GaAlSi2Se2 [P-3m1] by r²SCAN+D4 → volume per atom 23.3 Å3/atom
BP [P63mc] by r²SCAN+rVV10 → net magnetic moment μ 0.00 μB/atom
In2VTe4 [P-3m1] by HSE → calculated minimum vertical gap between the valence and conduction bands 1.13 eV
Be2AsN3 [Imm2], temperature: 300, bands: hse06, carriers: holes, doping: 19 by r²SCAN's bands fitted to HSE06's (with spin-orbit coupling) → HSE06+SOC band gap of the bands used 3.94 eV
Mg(XeF2)2(AsF6)2 [Pbam] by DD-r²SCANH with spin-orbit coupling → calculated energy gap 8.11 eV
LaMnTe4 [P4/nmm] by r²SCAN+rVV10 → net magnetic moment μ 0.00 μB/atom
ZrNbSn [I4/mmm] by r²SCAN → net magnetic moment μ 0.00 μB/atom
CaBeGe [P63/mmc] by GGA-PBEsol → bulk modulus 63 GPa
scheelite LuNbO4 by r²SCAN → net magnetic moment μ 0.00 μB/atom
MgGeN2 [I-42d], temperature: 300, mass of: Ge, mass: 28.1 by Boltzmann equation in r²SCAN+rVV10, with Ge's mass set to 28.1 → average lattice thermal conductivity at 300 K (BTE, r2SCAN) with the atomic mass of one element changed 87.38 W/(m K), phonon thermal conductivity κph in the highest-κ direction at 300 K, from the Boltzmann equation with r2SCAN and a modified mass for one element 89.25 W/(m K), smallest principal component of the lattice thermal conductivity tensor at 300 K from the Boltzmann transport equation with r²SCAN and a modified mass for one element 86.45 W/(m K), r2SCAN-BTE phonon thermal conductivity anisotropy factor (highest/lowest direction) at 300 K after changing the atomic mass of one element 1.03, isotopically pure average lattice thermal conductivity at 300 K (r2SCAN, BTE, one element's mass changed) 96.35 W/(m K), average frequency-normalised phonon broadening at 300 K from Boltzmann transport in r2SCAN with a modified mass for one element 0.30 %
WAlB [Cmcm], (170) surface plane by GGA-PBEsol → vacuum work function 4.47 eV
BiB2S4 [P4/nnc] by r²SCAN (remark: without LO-TO splitting) → top zone-centre optical mode 799 cm-1
YGe2 [I41/amd] by r²SCAN → crystal density 5.99 g cm⁻³, formation energy with respect to competing phases 122 meV per atom, E_coh per atom 4.53 eV per atom, Fermi-level density of states 0.33 per eV per atom
GaP [P63/mmc], (20-21) surface plane by r²SCAN → E_surf 0.10 J m⁻² [experiment: GaP (zinc-blende, F-43m): surface energy = 1.9 J/m² ((110) face)]
HgSnS [P21/m] by r²SCAN+rVV10 → crystal density 7.08 g cm⁻³, formation energy with respect to competing phases 91 meV per atom, E_coh per atom 2.66 eV per atom, Fermi-level density of states 0.03 per eV per atom
Ge4SbTe4 [P3m1] by r²SCAN+rVV10 → volume per atom 27.6 Å3/atom
ThN2 [I4/mmm] by r²SCAN → crystal density 10.91 g cm⁻³, formation energy with respect to competing phases 191 meV per atom, E_coh per atom 6.42 eV per atom, Fermi-level density of states 0.29 per eV per atom
Sn3Ge [Pmn21] by r²SCAN → net magnetic moment μ 0.00 μB/atom
Tl5SrTiNbSe8 [Pc] by r²SCAN+rVV10 → crystal density 6.41 g cm⁻³, formation energy with respect to competing phases 34 meV per atom, E_coh per atom 3.88 eV per atom
Li6BeO4 [P63mc] by PBEsol, Reuss's bound at 300 K → PBEsol Reuss bulk modulus KR at 300 K 83.8 GPa
LiTlSe [P3m1] by r²SCAN → optical dielectric constant calculated with r2SCAN 7.48
CsSnBi [Imm2], temperature: 300 by Boltzmann equation in r²SCAN → average κL (r2SCAN, 300 K) 0.25 W/(m K), minimum over directions of the lattice thermal conductivity κl at 300 K from r2SCAN Boltzmann transport 0.25 W/(m K), ratio of largest to smallest principal lattice thermal conductivity at 300 K from the phonon Boltzmann equation at the r²SCAN level 1.05, average relative linewidth ⟨Γ/ω⟩ at 300 K from the r2SCAN phonon Boltzmann equation 5.29 %, fractional contribution of intermode tunnelling to κph at T = 300 K from the phonon Boltzmann equation in r2SCAN 11.55 %
GaNbO4 [C2/m] by Meep, on r²SCAN with the gap of HSE06 → wire-grid polarization extinction ratio (PER) at 193 nm 35.7 dB, optical transmittance of the wire grid at a wavelength of 193 nm 16 %
TiCuSiTe [P4/nmm] by r²SCAN → crystal density 6.44 g cm⁻³, formation energy with respect to competing phases 247 meV per atom, E_coh per atom 4.17 eV per atom, Fermi-level density of states 0.64 per eV per atom